GGA-PBEsol gives the VMoGe$_{4}$ (010) surface (P2$_{1}$/m) (3.4 Å thick film) an electronic DOS in a window of about ±0.2 eV centered on the Fermi energy of 1.252 states/eV per atom. r2SCAN+rVV10 predicts that the ε-FeSi-type nickel monosilicide (001) surface (8.9 Å thick film) has an electronic DOS in a window of about ±0.2 eV centered on the Fermi energy of 0.280 states/eV per atom. GGA-PBE predicts that the (110) face of Ta (tantalum) (Im-3m) (20.9 Å thick film) has an electronic DOS in a window of about ±0.2 eV centered on the Fermi energy of 1.358 states/eV per atom. optB86b-vdW+U predicts that rutile vanadium dioxide has an electronic DOS in a window of about ±0.2 eV centered on the Fermi energy of 0.572 states/eV per atom, a spin polarization near E$_{F}$ of 100 % and a maximum local spin moment of 1.168 μB. r²SCAN predicts that the L10 NiFe (101) surface (P4/mmm) (4.1 Å thick film) has an electronic DOS in a window of about ±0.2 eV centered on the Fermi energy of 0.903 states/eV per atom, a spin polarization near E$_{F}$ of -68.46 % and a maximum local spin moment of 3.165 μB. optB88-vdW predicts that a sheet of HfPtSe$_{2}$Te$_{2}$ (Pm) (1-layer slab) has an electronic DOS in a window of about ±0.2 eV centered on the Fermi energy of 0.227 states/eV per atom. GGA-PBE gives the NaCl-type hafnium carbide (001) surface (7.0 Å thick film) an electronic DOS in a window of about ±0.2 eV centered on the Fermi energy of 0.170 states/eV per atom. GGA-PBE predicts that the Nb$_{3}$CN$_{2}$ (010) surface (Immm) (8.8 Å thick film) has an electronic DOS in a window of about ±0.2 eV centered on the Fermi energy of 0.468 states/eV per atom. LDA predicts that TaSnS4 (P2/m) has an electronic DOS in a window of about ±0.2 eV centered on the Fermi energy of 0.407 states/eV per atom. GGA-PBE predicts that the BiPd (10-10) surface (P6$_{3}$/mmc) (11.1 Å thick film) (remark: doubtful) has an electronic DOS in a window of about ±0.2 eV centered on the Fermi energy of 0.642 states/eV per atom. WC predicts that the (100) surface of LaRhGe3 (I4mm) (8.8 Å film) has an electronic DOS in a window of about ±0.2 eV centered on the Fermi energy of 0.485 states/eV per atom. r²SCAN predicts that the (10-10) face of HfN (hafnium nitride) (P6$_{3}$/mmc) (5.4 Å thick film) (remark: doubtful) has an electronic DOS in a window of about ±0.2 eV centered on the Fermi energy of 0.246 states/eV per atom.